Calculated properties

compound & space group & functional & result \\
\hline
Rb$_3$CeU$_2$Se$_6$ & C2/m & r²SCAN+rVV10 & d$_{NN}$(U–Se) 2.97 angstrom; d$_{NN}$(Ce–Se) 3.00 angstrom; d$_{NN}$(Rb–Se) 3.43 angstrom \\
Cs3PuBr7 & Cm & r²SCAN+rVV10 & formation energy -1.86 eV/atom \\
Au$_2$ScO$_4$ & C2/c & r2SCAN meta-GGA & valence-band hole effective mass at an angle of 8° to c 3.1 m_0; m*$_h$,b 3.3 m_0; hole effective mass m$_h$* at 8° from the (100) normal 14 m_0 \\
YAgGe$_2$S$_6$ & C2/c & r2SCAN meta-GGA & r2SCAN gap without SOC 1.81 eV \\
Ho6WO12 & R-3 & r2SCAN meta-GGA & elastic stiffness C11 261 GPa; elastic stiffness C12 131 GPa; elastic stiffness C13 102 GPa; elastic stiffness C33 287 GPa; elastic stiffness C44 82.8 GPa; elastic stiffness C14 -7.9 GPa \\
W$_2$MoS$_6$ & P-6m2 & r²SCAN+rVV10 & m$_e$* (DOS) 1.6 m_0; CB effective density of states at 300 K 5.3e+19 per cm³; gap to the next-higher conduction band 0.37 eV; m$_h$* 0.77 m_0; density of states effective mass of holes 0.75 m_0; effective density of states in the valence band at 300 K 1.6e+19 per cm³ \\
HfTi$_2$Ir$_2$In$_3$ & Amm2 & r2SCAN meta-GGA & perceptual lightness L* 79; a* 2; CIE 1976 b* coordinate 2; chroma (C*$_{ab}$) 3 \\
Hg$_3$GaI & P1 & r²SCAN+rVV10 & V/N 28.1 A^3/atom \\
YInSn$_2$Br$_8$ & P2/m & r²SCAN + SOC & energy separation of the spin-split valence bands 0.00 meV; VB spin-splitting coefficient α 0.00 eV Å; conduction-electron spin splitting 0.00 meV; coefficient α of the linear-in-k spin splitting in the conduction band 0.00 eV Å \\
In$_3$TaO$_7$ & P-1 & r2SCAN meta-GGA & modulus of hydrostatic compression 162 GPa \\
La$_7$Pt$_2$Au$_2$ & Imm2 & r2SCAN meta-GGA & worst-axis resistivity scaling figure of merit ρ$_0$ × λ 39.5 ×10⁻¹⁶ Ω m²; transport spin polarisation 7 % \\
MnGeS4 & C2/m & r²SCAN+rVV10 shifted to the HSE06 gap & refractive index extrapolated to infinite wavelength 3.32; ε$_∞$ 11.0; index of refraction at 589 nm 4.21; long-wavelength Δn 0.561; Δn at 589 nm 1.370; absorption threshold for vertical transitions at α = 1 μm⁻¹ 1.61 eV \\
RbCrUO6 & P21/c & HSE06 hybrid DFT & computed energy gap 3.51 eV \\
ScZrInAl & P4mm & r2SCAN meta-GGA & perceptual lightness L* 74; a* 1; CIE 1976 b* coordinate -1; chroma (C*$_{ab}$) 2 \\
Ta$_3$Ru$_5$ & Cmmm & r2SCAN meta-GGA & λ at the reflectance dip 650 nm; reflectivity at the dip 53 % \\
Fr$_2$Fe$_3$F$_8$ & C2/m & HSE06 hybrid DFT & highest Fe on-site moment magnitude within atom-centered spheres 3.50 μB \\
TlIn3Br8 & C2/m & r2SCAN meta-GGA & r2SCAN gap without SOC 2.78 eV \\
Na5Sr3 & P4/mmm & r2SCAN meta-GGA & reflectance (λ = 450 nm) 80 %; reflectance (λ = 550 nm) 85 %; reflectance (λ = 633 nm) 87 %; reflectance (λ = 650 nm) 86 % \\
Rb2NaAgBr4 & Imma & r²SCAN+rVV10 & V/N 31.3 A^3/atom \\
SrLa$_2$Se$_4$ & Fd-3m & r²SCAN+rVV10 & energy above the convex hull 153 meV atom⁻¹; atomization energy per atom 5.26 eV/atom; density ρ 4.53 g/cc \\
MgSnSb & P2$_1$/m & r²SCAN+rVV10 & bare conduction-electron plasma energy E$_p$ 4.93 eV; minimum unscreened ħω_p over polarizations 1.98 eV; lowest plasmon frequency 13.97 eV; absorptance averaged over the solar spectrum in the opaque limit 44 %; T$_{lum}$ (film thickness 10 nm) 20 %; spectral extent of optical hyperbolicity 0.67 eV \\
CuScGeSe$_3$ & Cmcm & r2SCAN meta-GGA & Cu 3d orbital occupancy per atom 9.6; band center ε_3d − E$_{VBM}$ of occupied Cu states -3.17 eV; Sc 3d orbital occupancy per atom 1.7; Ge 4s orbital occupancy per atom 1.9; band center ε_4s − E$_{VBM}$ of occupied Ge states -7.63 eV; Ge 4p orbital occupancy per atom 1.9 \\
ScInCrCl$_6$ & C2 & r²SCAN + SOC & magnetic anisotropy energy density 0.23 MJ/m³; anisotropy energy E$_{ani}$ 0.36 meV per magnetic atom; net spin magnetization 0.19 T \\
Cs$_2$RbUS$_4$ & P2/m & r²SCAN+rVV10 shifted to the HSE06 gap & computed onset energy in excess of the band gap E$_g$ 0.32 eV; absorption threshold for vertical transitions at α = 10 μm⁻¹ 3.18 eV; α$_{dir}$(589 nm) 0.00 per μm; ideal solar cell efficiency for a 0.5 μm thick absorber with direct absorption only 9.4 % \\